compound, symmetry, case, functional, result, expt.
tetragonal Cu₂Ge₂Np, I4/mmm, -, r²SCAN, N(E) within ~0.4 eV of E_F 0.678 states/eV per atom; spin polarisation in the vicinity of the Fermi level 65.48 %; largest atomic spin magnetic moment 3.698 Bohr magnetons, "ordered moment = 1.2 μB (ThCr2Si2 type, for Np)"
UCdO4, Cmmm, "(010) surface, 10.6 Å film", r²SCAN, calculated energy band gap 2.1 eV, -
orthorhombic InMn₅Ti₃, Imm2, -, MACE-MPA-0 (machine-learned potential), "G_VRH 51.34 GPa; E_VRH 131.1 GPa; highest Gamma-point phonon wavenumber of the calculated cell 197.2 cm^-1; Poisson's ratio (Voigt–Reuss–Hill average) 0.277; speed of sound (longitudinal, polycrystalline) 4.814 km s⁻¹; transverse elastic wave velocity in the polycrystal 2.674 km s⁻¹", -
Hf4Zr2CN5, C2/m, -, GGA-PBEsol, average volume per atom 12 Å³ per atom, -